DFT results

According to DFT-r2SCAN, LiZnPO4 (I-4) has a calculated lowest direct bandgap of 5.843 eV.

According to N12, tetragonal NbGeP (P4/nmm) has a heat of formation of -0.7 eV/atom.

At the DFT-HSE06 level, rhombohedral CaGeIn4Se8 (R3m) shows a calculated E_g of 0.0 eV.

According to DFT (LDA), InGa3N4 (Pm) has an average volume per atom of 12 Å^3/atom.

At the DFT (LDA) level, tetragonal YTi2Mn3 (P4/mmm) shows a density of electronic states g(E) within roughly 0.2 eV on either side of the Fermi level of 1.057 states/eV per atom, a spin polarization P close to the Fermi level of -51.28 % and a maximum local spin moment of 1.288 μ_B.

According to DFT-HSE06, orthorhombic TaNb2W3 (Amm2) has a bulk modulus K of 251 GPa.

According to DFT-HSE06, trigonal ZrTa2Rh9 (P-3m1) has a density of electronic states g(E) within roughly 0.4 eV on either side of the Fermi level of 0.409 states/eV per atom.

According to DFT-PBEsol, tetragonal TiIrPt2 (P4/mmm) has a C13 of 209.1 GPa, a C33 of 449.4 GPa, a C44 of 192.9 GPa, an intraband plasma frequency ω_p (isotropic average) of 4.658 eV, a free-carrier plasma energy in the ab plane of 4.387 eV and a c-axis Drude plasma frequency of 5.157 eV.

According to N12, Bi3InS6 (R3m) has an orientationally averaged effective hole mass (harmonic average) of 1.128 m_0.

At the TM level, trigonal Pt2CuAl3 (P-3m1) shows a heat of formation of -0.7 eV/atom.

According to DFT-PBEsol, tetragonal Hf2PdCu2 (I4/mmm) has a calculated density of 12.36 g/cm^3, an average nearest-neighbor distance ⟨d_NN⟩ of 2.680 Å, a lattice parameter a of 3.216 Å, a c-axis lattice parameter of 15.34 Å and an average Hf-site bond length (14 nearest neighbors) of 2.953 Å.

At the DFT-r2SCAN level, trigonal Sn2PbSi (P3m1) (under 3 GPa pressure) (remark: without LO-TO splitting) shows a top zone-centre optical mode of 430 cm^-1.

At the DFT-r2SCAN level, tetragonal Sc4BiSb3S4 (I4mm) shows a calculated density of 5.293 g/cm^3, an average nearest-neighbor distance ⟨d_NN⟩ of 2.699 Å, a lattice parameter a of 5.271 Å, a c-axis lattice parameter of 19.93 Å and an average S-site bond length (5 nearest neighbors) of 2.625 Å.

At the WC level, orthorhombic ordered W0.5Mo0.5Pt (Pmmm) shows a calculated E_g of 0.0 eV.

According to DFT-PBEsol, orthorhombic GaBiO4 (Cmmm) has an average volume per atom of 12 Å^3/atom.

According to HSE06+BSE, monoclinic ZrO2 (C2/m) has an exciton binding energy (lowest direct state) of 0.950 eV, a lowest bright exciton energy of 5.138 eV and a n at 589 nm including e–h interaction of 2.043. Measurements on ZrO2 (phase not stated) find a refractive index of 2.2 (at 633 nm).

According to DFT-HSE06, hexagonal HfCuP (P-6m2) has a calculated E_g of 0.0 eV.

At the DFT-r2SCAN level, rhombohedral KNa2As (R3m) shows a heat of formation of -0.5 eV/atom.

At the DFT-r2SCAN level, rhombohedral RuGe (R-3m) shows an average volume per atom of 16 Å^3/atom.

At the DFT-r2SCAN level, monoclinic ordered PbSe0.75Te0.25 (C2/m) shows an average volume per atom of 31 Å^3/atom.

According to PET-OMAD-S (machine-learned potential), trigonal CaPtWO6 (P312) has an isotropic shear modulus μ (Hill approximation) of 40.04 GPa, a polycrystalline Young's modulus (Hill) of 106.2 GPa, a C11 of 185.8 GPa, a C12 of 98.42 GPa, a C13 of 74.79 GPa and a C33 of 106.5 GPa.

According to DFT-PBEsol, hexagonal ordered Mg0.5Zn0.5O (P-6m2) has a lowest zone-center optical phonon frequency (negative if imaginary) of 197.2 cm^-1, an isotropic average of the lattice thermal conductivity tensor at 300 K of 27.78 W/(m K), a κ_L (⊥ c, 300 K) of 22.47 W/(m K), a c-axis phonon thermal conductivity κ_ph at T = 300 K of 38.40 W/(m K) and an average κ_L at 300 K (isotopically pure) of 28.82 W/(m K).

At the DFT-r2SCAN level, orthorhombic ZrV2C2 (Immm) shows a calculated density of 5.854 g/cm^3, an average nearest-neighbor distance ⟨d_NN⟩ of 2.072 Å, a lattice parameter a of 3.113 Å, a cell parameter along the b axis of 3.996 Å, a c-axis lattice parameter of 9.900 Å and an average Zr-site bond length (4 nearest neighbors) of 2.300 Å.

At the MACE-MPA-0 (machine-learned potential) level, trigonal SrPtSO6 (P312) shows an average volume per atom of 13 Å^3/atom.